r2SCAN+rVV10 run on Mo(110)/wz-Al₀.₆₇Sc₀.₃₃N(0001)/Mo(110) heterostructure under short-circuit conditions, 8 cation planes thick, ordered alloy with zigzag chains of the rarer cation, bcc Mo strained to fit the film, single domain, with Ti in place of the metal of the electrode's first plane at its top interface, polarized toward the top interface (remark: not checked against measurements; an interface reacted) finished: out-of-plane polarization in the film's middle as a share of the bulk's = 100 %
ωB97M-V/C-PCM//B3LYP-D4 run on Sn–O bond cleavage by F⁻ in the tin silicate cluster model SnF₃-OSi(OH)₃ in aqueous solution, 3 further explicit waters, etchant at 1 mol/L, a path on which the metal first binds the new group (remark: this method missed its lab check; rough, as its top isn't a saddle; the metal has fewer neighbors than in many solids, so may react far more easily than its film; the metal may hold too few waters; ωB97M-V's barriers on metals are below measured ones; forms with a further bridge, which can be much lower, were left out) finished: Gibbs energy barrier at 25 °C (largest rise from the reactants or any minimum reached first) = 72.4 kJ/mol, log10 of the Eyring rate per bond in s⁻¹ (25 °C, 1 mol/L of etchant) = 0.1
HSE06 ΔSCF on r2SCAN+rVV10 geometries run on hydroxylated (0001) surface of wurtzite ZnO with 5.6 bridging OH groups per nm², C atom (bonded to 2 H and C, and to O of the surface) of intact adsorbed C2H4, coverage 0.92 per nm² (remark: the slab has an unscreened polarization field; the slab's own field lowers the top's lines by roughly 0.2 eV against the substrate's; a bond of the surface opens) finished: core-level C 1s binding energy (from the vacuum level of the adsorbate-free surface, calibrated to one measured line) = 289.43 eV
optB88-vdW on rev-vdW-DF2 geometries run on clean Rh(111) single-crystal surface, ordered monolayer of the carboxylic acid C12H25NO2 (R-COOH → RCOO* + ½ H2, R = 11-aminoundecyl), 4.02 molecules per nm², 1 per cell (remark: not checked against measurements; noisy by about 0.05 eV) finished: work function of the uncoated surface = 5.46 eV
HSE06 run on HfO2 (Pca21), Ti on Hf's site next to interstitial H, charge +2, spin 1/2, about C1 symmetry, nucleus: O with 3 Hf at 2.06 to 2.17 Å, 2.77 Å from the atom with the most spin (remark: the electron may be partly the host's own) finished: net p spin on the atom (in its PAW sphere) = 0.021 electrons
DD-PBE0 on HSE06 geometries run on 4H-SiC, F interstitial defect next to vanadium at the Si position, 4H polytype, charge +1, spin 1/2, on the quasi-cubic site of Si, about C1 symmetry, nucleus: V with 1 F at 1.85 Å, 4 C at 1.91 to 2.14 Å and 3 Si at 2.52 to 2.57 Å, part of the defect and with the most spin finished: net spin on the atom (in its Voronoi cell) = 0.907 electrons
HSE06 run on ordinary Hf-O bond near the o-phase Hf₀.₅Zr₀.₅O₂(100)/a-SiO₂ interface, 0.2 Å into the orthorhombic Hf0.5Zr0.5O2 from interface 1, total charge 0, reaction: among the atoms of Hf-O + HF, a step that breaks Zr-O, Hf-O, Hf-O, Hf-O, Si-O and F-H and forms Zr-O, Hf-O, Hf-O, Si-F and O-H (remark: one path at one site in one model; an end point may not be fully relaxed; not checked against measurements) finished: energy of the initial state relative to the neutral site alone and HF in the gas = -0.28 eV
r2SCAN with semicore states run on amorphous In-Zn oxide (In:Zn = 5:1), In atom (bonded to 5 O at 2.05 to 2.29 Å), defect-free, quenched sample 3 (remark: such values missed their lab check, which had only other elements; a learned potential made the glass) finished: quadrupole coupling C_Q of ¹¹⁵In = -173 MHz
LAK on r2SCAN geometries run on amorphous phase of In-Ga-Zn-O with 5:1:6 cation stoichiometry, In atom (bonded to 5 O at 2.07 to 2.21 Å), defect-free, quenched sample 5 (remark: such values missed their lab check, which had only other elements; a learned potential made the glass) finished: quadrupole coupling C_Q of ¹¹⁵In = -206 MHz
HISS run on wurtzite AlN (P63mc), interstitial O, net spin 1 μB at charge +1 and 0 μB at charge 0 (remark: the same atoms are lower as another defect; such values missed their lab check) finished: emission width at 0 K (electron capture at charge +1) = 0.48 eV
detailed balance with unit sticking on optB88-vdW//rev-vdW-DF2 run on CH₃Br adsorbed on the (110) facet of Mo₅Si₃ with Si as the terminating layer (remark: the same calculation in rev-vdW-DF2 missed its lab check on binding energies) finished: log10 of the desorption rate constant in s⁻¹ (200 °C) = 9.4, log10 of the desorption rate constant in s⁻¹ (300 °C) = 10.3, log10 of the desorption rate constant in s⁻¹ (400 °C) = 11.0
LDA run on tetragonal Hf₀.₅Zr₀.₅O₂:Se (P42/nmc), 6.25% anion-site substitution, stress-free, one quasi-random Hf16Zr16O60Se4 cell (remark: not checked against measurements; the tetragonal cell is distorted, and is tetragonal only on average) finished: mean optical permittivity = 6.02